Crystal & Symmetry & Method & Result \\
\hline
Sr$_7$Ru$_2$O$_{12}$ & P2$_1$2$_1$2 & DFT (r2SCAN) & crystallographic density D$_x$ 5.30 g/cm³; energy above the convex hull of competing phases 73 meV per atom; E$_{coh}$ 5.26 eV per atom \\
Co$_2$IrB & Pnma & DFT (r2SCAN) & crystallographic density D$_x$ 12.91 g/cm³; energy above the convex hull of competing phases 23 meV per atom; E$_{coh}$ 5.82 eV per atom; electronic DOS g(E$_F$) 0.71 per eV per atom \\
TaFeCo2 & P4/mmm & DFT (r2SCAN) & crystallographic density D$_x$ 11.33 g/cm³; E$_{coh}$ 5.68 eV per atom; electronic DOS g(E$_F$) 0.429 per eV per atom \\
beta-Zn(OH)Cl & - & DFT (r2SCAN) & crystallographic density D$_x$ 3.59 g/cm³; energy above the convex hull of competing phases -17 meV per atom; E$_{coh}$ 3.32 eV per atom \\